DFT results

r2SCAN+rVV10 gives TiZrGe (P6̄2m, no. 189) (remark: doubtful: it includes the strain energy of another functional's geometry) a mixing enthalpy with respect to P6̄2m Zr₂Ge and P6̄2m Ti₂Ge of 161.1 meV atom⁻¹.